Relaxed structures from a DFT study of Fe on Si's site at the C core of the Lomer edge dislocation in SiC (F-43m)

They can include metastable forms and reference structures, such as a clean host or a free molecule. Learned potentials proposed many of the starting structures, and made any amorphous part.

The defect in the dipole's cell (C280FeSi279, charge +2, net moment 2.1 μB), relaxed in r2SCAN:
560
Lattice="15.3561 -15.482 -1.5404 15.3562 15.482 1.5401 0 0 12.3218" pbc="T T T"
Si 15.316 -13.821 0
C 13.913 -12.655 0
C 16.968 -12.727 -0.001
Si 15.749 -9.4 -0.001
Si 18.83 -9.445 -0.001
Si 12.738 -9.322 0
Si 9.728 -9.21 0
C 20.433 -8.356 -0.001
C 14.277 -8.267 -0.001
C 17.314 -8.307 -0.001
C 8.182 -8.2 0
C 11.269 -8.209 -0.001
Si 6.649 -5.164 0
Si 9.727 -5.162 0
Si 12.736 -5.074 -0.001
Si 15.734 -4.994 -0.001
Si 18.828 -4.957 -0.001
Si 21.974 -4.889 -0.002
Si 25.124 -4.882 -0.001
C 8.187 -4.178 0
C 5.177 -4.058 0
C 11.2 -4.059 0
C 14.167 -3.907 -0.001
C 17.219 -3.866 -0.002
C 20.349 -3.801 -0.003
C 26.75 -3.791 0
C 23.549 -3.697 -0.001
Si 7.04 -1.04 0
Si 9.342 -1.04 0
Si 4.183 -0.675 0
Si 12.2 -0.672 0.003
Si 1.13 -0.582 0
Si 15.241 -0.584 0.022
Si 18.4 -0.561 -0.005
Si 28.735 -0.517 0
Si 21.57 -0.383 -0.003
Si 25.54 -0.368 0
C 15.068 -14.906 1.54
Si 14.075 -11.567 1.54
Si 17.126 -11.633 1.54
C 18.76 -10.563 1.54
C 15.664 -10.493 1.539
C 12.675 -10.377 1.54
Si 8.187 -7.186 1.54
Si 11.274 -7.188 1.54
Si 14.289 -7.199 1.54
Si 17.327 -7.197 1.54
Si 20.439 -7.209 1.54
Si 23.546 -7.211 1.54
C 6.637 -6.18 1.539
C 9.733 -6.178 1.54
C 12.78 -6.119 1.539
C 15.789 -6.085 1.539
C 18.87 -6.079 1.54
C 21.992 -6.041 1.54
Si 8.19 -3.175 1.54
Si 5.253 -3.017 1.54
Si 11.127 -3.017 1.54
Si 14.039 -2.83 1.54
Si 17.108 -2.774 1.539
Si 20.276 -2.688 1.54
Si 26.834 -2.668 1.54
Si 23.554 -2.546 1.54
C 6.773 -2.047 1.54
C 9.607 -2.049 1.54
C 3.932 -1.755 1.54
C 12.45 -1.757 1.54
C 15.469 -1.68 1.54
C 18.581 -1.638 1.539
C 28.53 -1.611 1.54
C 21.783 -1.492 1.54
C 25.319 -1.482 1.54
Si 6.24 1.438 1.54
Si 10.133 1.438 1.54
Si 3.053 1.599 1.54
Si 13.321 1.62 1.54
Fe 16.337 1.636 1.54
Si 19.452 1.699 1.539
Si 27.648 1.756 1.54
Si 22.251 2.071 1.539
Si 24.829 2.082 1.54
C 8.188 2.408 1.54
C 4.781 2.654 1.54
C 11.584 2.664 1.54
C 14.695 2.849 1.539
C 17.809 2.782 1.539
C 20.68 3.032 1.54
C 26.381 3.046 1.54
C 23.532 3.317 1.54
Si 6.623 5.944 1.54
Si 9.75 5.948 1.54
Si 12.891 6.051 1.54
Si 15.975 6.094 1.54
Si 18.982 6.158 1.54
Si 21.997 6.268 1.54
C 8.187 7.109 1.54
C 11.294 7.135 1.54
C 14.413 7.181 1.54
C 17.45 7.217 1.54
C 20.453 7.266 1.54
Si 18.996 10.409 1.54
Si 12.911 10.534 1.54
Si 15.999 10.494 1.54
C 14.518 11.624 1.54
C 17.568 11.578 1.54
Si 15.317 -13.821 3.081
C 13.915 -12.655 3.08
C 16.969 -12.727 3.08
Si 15.749 -9.4 3.08
Si 18.83 -9.445 3.08
Si 12.739 -9.322 3.08
Si 9.729 -9.21 3.08
C 20.433 -8.357 3.08
C 14.277 -8.267 3.08
C 17.315 -8.307 3.08
C 8.184 -8.199 3.079
C 11.27 -8.209 3.08
Si 6.649 -5.164 3.08
Si 9.728 -5.163 3.08
Si 12.736 -5.074 3.08
Si 15.734 -4.994 3.08
Si 18.828 -4.957 3.081
Si 21.975 -4.889 3.081
Si 25.124 -4.882 3.081
C 8.187 -4.178 3.08
C 5.178 -4.059 3.08
C 11.2 -4.059 3.079
C 14.167 -3.907 3.08
C 17.219 -3.866 3.081
C 20.349 -3.802 3.082
C 26.75 -3.791 3.081
C 23.549 -3.697 3.081
Si 7.04 -1.04 3.08
Si 9.342 -1.04 3.08
Si 4.183 -0.675 3.081
Si 12.2 -0.673 3.077
Si 1.13 -0.581 3.081
Si 15.242 -0.584 3.057
Si 18.4 -0.561 3.084
Si 28.735 -0.517 3.081
Si 21.57 -0.383 3.082
Si 25.54 -0.368 3.08
C 5.902 0.379 3.08
C 10.481 0.379 3.079
C 2.801 0.516 3.08
C 13.586 0.524 3.073
C 16.736 0.524 3.091
C 19.777 0.652 3.085
C 27.326 0.672 3.08
C 22.728 1.061 3.081
C 24.363 1.067 3.08
Si 8.187 3.579 3.08
Si 4.91 3.761 3.08
Si 11.458 3.77 3.083
Si 14.576 3.884 3.088
Si 17.617 3.918 3.105
Si 20.6 4.087 3.08
Si 26.477 4.096 3.081
Si 23.539 4.282 3.08
C 6.597 4.781 3.08
C 9.775 4.785 3.081
C 12.951 4.942 3.089
C 16.053 5.001 3.084
C 19.037 5.087 3.07
C 22.003 5.26 3.079
C 25.069 5.266 3.08
Si 11.294 8.282 3.082
Si 14.403 8.293 3.081
Si 17.441 8.287 3.081
Si 20.455 8.291 3.079
C 9.743 9.446 3.081
C 12.864 9.409 3.081
C 15.943 9.401 3.081
C 18.952 9.363 3.08
Si 14.637 12.724 3.081
Si 17.694 12.661 3.081
C 16.269 13.815 3.08
C 15.068 -14.906 4.62
Si 14.076 -11.567 4.621
Si 17.127 -11.633 4.62
C 18.761 -10.564 4.62
C 15.665 -10.493 4.62
C 12.677 -10.377 4.62
Si 8.188 -7.186 4.62
Si 11.275 -7.188 4.621
Si 14.289 -7.199 4.62
Si 17.327 -7.197 4.62
Si 20.439 -7.209 4.621
Si 23.546 -7.211 4.621
C 6.638 -6.181 4.619
C 9.734 -6.178 4.62
C 12.78 -6.119 4.62
C 15.789 -6.084 4.62
C 18.87 -6.079 4.621
C 21.992 -6.041 4.621
Si 8.189 -3.176 4.621
Si 5.253 -3.018 4.621
Si 11.128 -3.016 4.619
Si 14.042 -2.817 4.613
Si 17.106 -2.768 4.62
Si 20.273 -2.684 4.624
Si 26.834 -2.668 4.621
Si 23.552 -2.544 4.621
C 6.773 -2.048 4.62
C 9.607 -2.049 4.621
C 3.933 -1.756 4.621
C 12.45 -1.753 4.617
C 15.476 -1.658 4.615
C 18.578 -1.632 4.628
C 28.53 -1.61 4.621
C 21.781 -1.49 4.622
C 25.318 -1.482 4.621
Si 6.241 1.437 4.621
Si 10.138 1.437 4.62
Si 3.054 1.599 4.621
Si 13.322 1.603 4.62
Si 16.408 1.682 4.622
Si 19.443 1.746 4.621
Si 27.65 1.755 4.621
Si 22.256 2.078 4.621
Si 24.833 2.081 4.621
C 8.19 2.408 4.62
C 4.782 2.654 4.62
C 11.596 2.656 4.619
C 14.758 2.764 4.614
C 17.814 2.826 4.622
C 20.698 3.039 4.62
C 26.384 3.046 4.621
C 23.541 3.318 4.62
Si 6.624 5.944 4.621
Si 9.751 5.948 4.622
Si 12.892 6.052 4.627
Si 15.976 6.094 4.626
Si 18.984 6.156 4.621
Si 21.999 6.268 4.619
C 8.188 7.109 4.621
C 11.294 7.135 4.624
C 14.413 7.182 4.623
C 17.452 7.217 4.62
C 20.454 7.265 4.616
Si 18.997 10.409 4.62
Si 12.911 10.535 4.621
Si 16 10.494 4.621
C 14.518 11.624 4.621
C 17.568 11.578 4.621
Si 15.318 -13.821 6.161
C 13.915 -12.655 6.161
C 16.969 -12.727 6.16
Si 15.75 -9.399 6.161
Si 18.83 -9.445 6.16
Si 12.74 -9.322 6.161
Si 9.731 -9.209 6.161
C 20.434 -8.357 6.161
C 14.278 -8.267 6.161
C 17.315 -8.307 6.16
C 8.186 -8.197 6.161
C 11.271 -8.208 6.161
Si 6.649 -5.166 6.161
Si 9.728 -5.162 6.16
Si 12.738 -5.07 6.158
Si 15.734 -4.991 6.16
Si 18.826 -4.955 6.161
Si 21.973 -4.888 6.162
Si 25.123 -4.881 6.161
C 8.187 -4.179 6.161
C 5.178 -4.059 6.161
C 11.2 -4.058 6.16
C 14.17 -3.898 6.157
C 17.217 -3.862 6.161
C 20.346 -3.8 6.163
C 26.75 -3.79 6.161
C 23.547 -3.696 6.161
Si 7.039 -1.04 6.161
Si 9.34 -1.041 6.161
Si 4.184 -0.675 6.161
Si 12.195 -0.675 6.16
Si 1.131 -0.582 6.161
Si 15.244 -0.578 6.16
Si 18.363 -0.526 6.16
Si 28.735 -0.517 6.161
Si 21.557 -0.374 6.161
Si 25.539 -0.368 6.161
C 5.902 0.378 6.161
C 10.477 0.378 6.16
C 2.802 0.516 6.161
C 13.576 0.518 6.159
C 16.664 0.573 6.154
C 19.76 0.668 6.16
C 27.327 0.672 6.161
C 22.726 1.064 6.16
C 24.362 1.066 6.161
Si 8.189 3.578 6.161
Si 4.91 3.761 6.161
Si 11.466 3.763 6.161
Si 14.602 3.856 6.162
Si 17.654 3.921 6.167
Si 20.608 4.094 6.161
Si 26.479 4.096 6.161
Si 23.544 4.283 6.161
C 6.598 4.78 6.161
C 9.78 4.782 6.16
C 12.969 4.924 6.161
C 16.065 4.993 6.161
C 19.053 5.103 6.16
C 22.011 5.265 6.16
C 25.073 5.267 6.161
Si 11.294 8.282 6.163
Si 14.404 8.294 6.162
Si 17.443 8.287 6.162
Si 20.455 8.29 6.159
C 9.744 9.447 6.162
C 12.864 9.41 6.162
C 15.944 9.401 6.161
C 18.953 9.362 6.16
Si 14.637 12.724 6.161
Si 17.694 12.661 6.161
C 16.27 13.815 6.161
C 15.068 -14.906 7.701
Si 14.076 -11.567 7.701
Si 17.126 -11.633 7.701
C 18.761 -10.564 7.701
C 15.665 -10.493 7.7
C 12.676 -10.377 7.701
Si 8.188 -7.186 7.702
Si 11.276 -7.186 7.701
Si 14.29 -7.198 7.701
Si 17.327 -7.196 7.7
Si 20.438 -7.209 7.7
Si 23.546 -7.211 7.7
C 6.638 -6.18 7.702
C 9.735 -6.177 7.701
C 12.782 -6.114 7.701
C 15.789 -6.083 7.7
C 18.869 -6.079 7.7
C 21.992 -6.042 7.7
Si 8.188 -3.176 7.701
Si 5.252 -3.018 7.701
Si 11.127 -3.017 7.701
Si 14.041 -2.818 7.7
Si 17.098 -2.762 7.7
Si 20.263 -2.676 7.7
Si 26.833 -2.668 7.701
Si 23.55 -2.543 7.701
C 6.772 -2.048 7.701
C 9.605 -2.05 7.701
C 3.932 -1.756 7.701
C 12.446 -1.755 7.7
C 15.467 -1.665 7.7
C 18.56 -1.616 7.7
C 28.53 -1.611 7.701
C 21.774 -1.485 7.7
C 25.317 -1.481 7.701
Si 6.241 1.437 7.701
Si 10.137 1.437 7.701
Si 3.054 1.599 7.701
Si 13.321 1.601 7.7
Si 16.411 1.671 7.7
Si 19.439 1.753 7.7
Si 27.65 1.755 7.701
Si 22.256 2.079 7.7
Si 24.833 2.081 7.701
C 8.19 2.408 7.701
C 4.782 2.654 7.701
C 11.595 2.655 7.701
C 14.76 2.759 7.7
C 17.814 2.827 7.7
C 20.7 3.042 7.701
C 26.385 3.045 7.701
C 23.543 3.319 7.701
Si 6.625 5.943 7.701
Si 9.754 5.945 7.701
Si 12.901 6.043 7.701
Si 15.98 6.089 7.701
Si 18.992 6.161 7.701
Si 22.002 6.271 7.701
C 8.19 7.108 7.701
C 11.3 7.13 7.701
C 14.417 7.179 7.701
C 17.454 7.216 7.701
C 20.459 7.271 7.701
Si 18.997 10.409 7.701
Si 12.911 10.535 7.701
Si 16 10.494 7.701
C 14.518 11.624 7.701
C 17.569 11.577 7.701
Si 15.317 -13.821 9.242
C 13.914 -12.655 9.241
C 16.969 -12.727 9.241
Si 15.749 -9.399 9.241
Si 18.83 -9.445 9.241
Si 12.739 -9.322 9.241
Si 9.729 -9.21 9.241
C 20.433 -8.357 9.241
C 14.277 -8.267 9.24
C 17.314 -8.307 9.24
C 8.184 -8.199 9.242
C 11.27 -8.208 9.241
Si 6.649 -5.164 9.242
Si 9.728 -5.162 9.242
Si 12.738 -5.07 9.243
Si 15.734 -4.991 9.241
Si 18.826 -4.955 9.24
Si 21.973 -4.888 9.239
Si 25.124 -4.882 9.24
C 8.187 -4.178 9.242
C 5.178 -4.059 9.242
C 11.2 -4.057 9.242
C 14.17 -3.898 9.244
C 17.217 -3.862 9.24
C 20.346 -3.8 9.238
C 26.75 -3.791 9.241
C 23.547 -3.697 9.24
Si 7.039 -1.041 9.241
Si 9.34 -1.041 9.241
Si 4.184 -0.675 9.241
Si 12.195 -0.674 9.241
Si 1.131 -0.581 9.242
Si 15.244 -0.578 9.241
Si 18.363 -0.526 9.241
Si 28.735 -0.517 9.242
Si 21.557 -0.374 9.24
Si 25.539 -0.368 9.241
C 5.902 0.379 9.241
C 10.477 0.378 9.241
C 2.801 0.516 9.241
C 13.576 0.519 9.242
C 16.664 0.573 9.246
C 19.76 0.668 9.241
C 27.327 0.672 9.241
C 22.726 1.064 9.24
C 24.362 1.066 9.242
Si 8.189 3.578 9.241
Si 4.91 3.761 9.241
Si 11.466 3.763 9.241
Si 14.602 3.856 9.239
Si 17.654 3.921 9.234
Si 20.609 4.094 9.24
Si 26.479 4.096 9.241
Si 23.544 4.283 9.241
C 6.599 4.78 9.241
C 9.78 4.782 9.241
C 12.969 4.924 9.241
C 16.065 4.993 9.241
C 19.053 5.103 9.242
C 22.011 5.265 9.241
C 25.073 5.267 9.241
Si 11.294 8.282 9.239
Si 14.404 8.294 9.24
Si 17.443 8.287 9.24
Si 20.456 8.29 9.242
C 9.744 9.447 9.24
C 12.864 9.41 9.24
C 15.944 9.401 9.241
C 18.953 9.363 9.242
Si 14.637 12.724 9.242
Si 17.694 12.661 9.241
C 16.269 13.815 9.241
C 15.068 -14.906 10.781
Si 14.075 -11.567 10.782
Si 17.126 -11.633 10.781
C 18.76 -10.563 10.781
C 15.664 -10.493 10.781
C 12.675 -10.377 10.781
Si 8.187 -7.186 10.782
Si 11.274 -7.188 10.781
Si 14.289 -7.199 10.781
Si 17.327 -7.196 10.78
Si 20.438 -7.209 10.78
Si 23.546 -7.211 10.78
C 6.637 -6.18 10.782
C 9.734 -6.178 10.782
C 12.78 -6.119 10.781
C 15.789 -6.084 10.78
C 18.869 -6.079 10.78
C 21.992 -6.041 10.78
Si 8.19 -3.175 10.782
Si 5.253 -3.017 10.782
Si 11.128 -3.016 10.782
Si 14.042 -2.817 10.788
Si 17.106 -2.768 10.781
Si 20.273 -2.684 10.776
Si 26.834 -2.668 10.782
Si 23.552 -2.545 10.78
C 6.773 -2.048 10.782
C 9.607 -2.049 10.782
C 3.932 -1.755 10.782
C 12.45 -1.753 10.784
C 15.477 -1.658 10.786
C 18.578 -1.632 10.772
C 28.53 -1.611 10.782
C 21.781 -1.49 10.779
C 25.318 -1.482 10.781
Si 6.241 1.437 10.781
Si 10.137 1.437 10.782
Si 3.054 1.599 10.782
Si 13.322 1.603 10.781
Si 16.408 1.682 10.779
Si 19.442 1.746 10.78
Si 27.65 1.755 10.782
Si 22.256 2.078 10.78
Si 24.833 2.081 10.782
C 8.19 2.408 10.782
C 4.782 2.654 10.781
C 11.596 2.656 10.783
C 14.758 2.764 10.787
C 17.814 2.826 10.779
C 20.698 3.039 10.781
C 26.384 3.045 10.781
C 23.541 3.318 10.781
Si 6.624 5.944 10.781
Si 9.751 5.947 10.78
Si 12.892 6.052 10.775
Si 15.976 6.094 10.775
Si 18.984 6.156 10.781
Si 21.999 6.269 10.782
C 8.188 7.109 10.781
C 11.294 7.135 10.778
C 14.414 7.182 10.779
C 17.452 7.217 10.782
C 20.454 7.265 10.785
Si 18.997 10.409 10.782
Si 12.911 10.535 10.781
Si 16 10.494 10.781
C 14.518 11.624 10.782
C 17.568 11.578 10.782
C 5.902 0.379 12.322
C 10.481 0.379 12.323
C 2.801 0.516 12.322
C 13.586 0.524 12.328
C 16.736 0.524 12.31
C 19.777 0.652 12.316
C 27.326 0.672 12.322
C 22.728 1.061 12.32
C 24.363 1.066 12.322
Si 8.187 3.579 12.321
Si 4.909 3.761 12.322
Si 11.458 3.77 12.319
Si 14.576 3.884 12.313
Si 17.617 3.918 12.296
Si 20.601 4.087 12.32
Si 26.477 4.097 12.322
Si 23.539 4.282 12.321
C 6.597 4.781 12.321
C 9.775 4.785 12.321
C 12.951 4.942 12.312
C 16.053 5.001 12.318
C 19.037 5.087 12.331
C 22.003 5.261 12.323
C 25.07 5.266 12.322
Si 11.293 8.282 12.32
Si 14.403 8.293 12.321
Si 17.441 8.287 12.321
Si 20.455 8.291 12.323
C 9.743 9.446 12.321
C 12.864 9.409 12.321
C 15.943 9.401 12.322
C 18.952 9.363 12.322
Si 14.637 12.724 12.322
Si 17.694 12.661 12.322
C 16.269 13.815 12.322
